Simulation summary

Task: estimate the PBEsol on HSE06 geometries result for a Zn$_{\mathrm{Si}}$-V$_{\mathrm{Si}}$ pair in c-Si (charge -1, spin 1/2, about Cs symmetry, nucleus: Si with 3 Si at 2.36 to 2.39 Å and 1 Zn at 2.78 Å, with the most spin).
Answer: Voronoi spin population of the atom 0.132 electrons